DFT results

formula, case, method, remark, result
InGaZnO4 quenched into the amorphous state at 270 K ps⁻¹, "O atom (bonded to 2 Ga and 1 Zn; 3.47 Å from the defect) at interstitial H (charge -1; as a hydroxyl; nearest metals Ga at 2.4 Å, In at 2.5 Å, Zn at 2.5 Å, In at 2.8 Å and In at 2.8 Å)", r2SCAN, "such values missed their lab check; a learned potential made the glass; metals trap two of the electrons, and in HSE06 such forms are almost never as stable as charge +1; includes a lasting rearrangement of the glass", nuclear quadrupole coupling constant C_Q of ¹⁷O 4.83 MHz; η (EFG) 0.52
normal-density SiO2 continuous random network generated by bond switching, "one He atom, site of lowest insertion energy in one supercell, nearest atom of the unperturbed glass 3.05 Å from its center, tightest contact He–O 3.06 Å, thermal motion neglected", r2SCAN+rVV10, the glass is a bond-switching model, Bader charge on He -0.01 e; largest single-atom displacement of the glass network 0.02 angstrom; distortion energy of the glass matrix 0.00 eV